{"formula": "Pb4SnS5", "sg": "C2/m", "case": "neutral antisite tin on the lead sublattice (Sn(Pb)) (site 1 of 2), 30 atoms per supercell, pure elements as reference", "xc": "HSE06", "remark": "doubtful: it includes the strain energy of another functional's geometry", "energy of formation [eV]": 0.51}
{"formula": "Pb3Zn2S5", "sg": "C2/m", "case": "neutral interstitial hydrogen (H(i)), 30 atoms per supercell, pure elements as reference", "xc": "r²SCAN+rVV10", "remark": "doubtful: it includes the strain energy of another functional's geometry", "energy of formation [eV]": 0.93}
{"formula": "SrY3Zn4", "sg": "P4/mmm", "case": "neutral yttrium monovacancy (V(Y)) (site 2 of 3), 32 atoms per supercell, pure elements as reference", "xc": "HSE06", "remark": "doubtful: it includes the strain energy of another functional's geometry", "energy of formation [eV]": 2.02}
{"formula": "EuHgSnS4", "sg": "Ama2", "case": "neutral europium monovacancy (V(Eu)), 28 atoms per supercell, pure elements as reference", "xc": "SevenNet-l3i5 (machine-learned potential)", "energy of formation [eV]": 5.30}
{"formula": "Hf4C3O", "sg": "Cmmm", "case": "neutral carbon self-interstitial (C(i)), 32 atoms per supercell, pure elements as reference", "xc": "HSE06", "remark": "doubtful: it includes the strain energy of another functional's geometry", "energy of formation [eV]": 3.82}
{"formula": "AgIn3Sb2Te2", "sg": "P-4m2", "case": "neutral antimony monovacancy (V(Sb)), 32 atoms per supercell, pure elements as reference", "xc": "HSE06", "remark": "doubtful: it includes the strain energy of another functional's geometry", "energy of formation [eV]": 3.00}
{"formula": "hexacyanocobaltic acid (CoC6N6H3)", "sg": "P-31m", "case": "neutral hydrogen monovacancy (V(H)), 32 atoms per supercell, pure elements as reference", "xc": "PBEsol", "energy of formation [eV]": 3.83}
{"formula": "Mg3La3AuIn2", "sg": "P31m", "case": "neutral lanthanum monovacancy (V(La)), 27 atoms per supercell, pure elements as reference", "xc": "TM", "remark": "doubtful: it includes the strain energy of another functional's geometry", "energy of formation [eV]": 3.47}
{"formula": "RuOsTe4", "sg": "P2/m", "case": "neutral antisite tellurium on the osmium sublattice (Te(Os)), 24 atoms per supercell, pure elements as reference", "xc": "r²SCAN+rVV10", "remark": "doubtful: it includes the strain energy of another functional's geometry", "energy of formation [eV]": 4.21}
{"formula": "CoNiAl6", "sg": "R3m", "case": "neutral Al vacancy (site 1 of 6), 32-atom cell, from the pure elements", "xc": "r2SCAN", "remark": "doubtful: it includes the strain energy of another functional's geometry", "energy of formation [eV]": 0.78}
{"formula": "Zr4AuGa", "sg": "P4/mcc", "case": "neutral Zr-on-Au antisite, 24-atom cell, from the pure elements", "xc": "PBEsol", "energy of formation [eV]": 1.56}
{"formula": "La4Ge3", "sg": "I-43d", "case": "neutral germanium monovacancy (V(Ge)), Ge-rich environment, 28 atoms per supercell", "xc": "rSCAN", "remark": "doubtful: it includes the strain energy of another functional's geometry", "energy of formation [eV]": 2.90}
{"formula": "Sr2CaAg2", "sg": "P4/mbm", "case": "neutral silver self-interstitial (Ag(i)), 30 atoms per supercell, pure elements as reference", "xc": "BEEF-vdW", "remark": "doubtful: it includes the strain energy of another functional's geometry", "energy of formation [eV]": 0.39}
{"formula": "Cs2SnSb2", "sg": "C2/c", "case": "neutral tin monovacancy (V(Sn)), 30 atoms per supercell, pure elements as reference", "xc": "PET-OMat-S (machine-learned potential)", "energy of formation [eV]": 2.07}
{"formula": "Ca2ZnGa6", "sg": "C2/m", "case": "neutral antisite gallium on the zinc sublattice (Ga(Zn)), 36 atoms per supercell, pure elements as reference", "xc": "r2SCAN", "energy of formation [eV]": -0.01}
{"formula": "In3Ga5N8", "sg": "Pm", "case": "neutral nitrogen monovacancy (V(N)) (site 6 of 8), 32 atoms per supercell, pure elements as reference", "xc": "r²SCAN+D3(BJ)", "energy of formation [eV]": 2.81}
{"formula": "gadolinium fluorosulfide (GdSF)", "sg": "P4/nmm", "case": "neutral fluorine monovacancy (V(F)), 24 atoms per supercell, pure elements as reference", "xc": "r2SCAN", "energy of formation [eV]": 6.07}
{"formula": "Ta2CuAl5", "sg": "P4/mmm", "case": "neutral copper monovacancy (V(Cu)), 32 atoms per supercell, pure elements as reference", "xc": "GAM", "energy of formation [eV]": 2.75}
{"formula": "Hf4NbZn5", "sg": "P4/mmm", "case": "neutral zinc monovacancy (V(Zn)) (site 3 of 3), 40 atoms per supercell, pure elements as reference", "xc": "r2SCAN", "energy of formation [eV]": 1.87}
{"formula": "Mg6CrMnO8", "sg": "P4/mmm", "case": "neutral oxygen monovacancy (V(O)) (next to 4 Mg and 2 Mn), 32 atoms per supercell, pure elements as reference", "xc": "r²SCAN+rVV10", "remark": "doubtful: it includes the strain energy of another functional's geometry", "energy of formation [eV]": 6.36}
{"formula": "Hf3Ti2Sb3", "sg": "P6_3/mcm", "case": "neutral antisite antimony on the titanium sublattice (Sb(Ti)), 32 atoms per supercell, pure elements as reference", "xc": "MACE-MPA-0 (machine-learned potential)", "energy of formation [eV]": 2.75}
{"formula": "Y4Ga2O", "sg": "I4/mmm", "case": "neutral oxygen monovacancy (V(O)), 35 atoms per supercell, pure elements as reference", "xc": "r2SCAN", "energy of formation [eV]": 6.48}
{"formula": "TaWIr6", "sg": "P4/mmm", "case": "neutral antisite iridium on the tantalum sublattice (Ir(Ta)), 32 atoms per supercell, pure elements as reference", "xc": "r²SCAN+SOC", "remark": "doubtful: it includes the strain energy of another functional's geometry", "energy of formation [eV]": 3.28}
{"formula": "CsNa2CuO2", "sg": "I4/mmm", "case": "neutral copper monovacancy (V(Cu)), 30 atoms per supercell, pure elements as reference", "xc": "r2SCAN", "energy of formation [eV]": 1.49}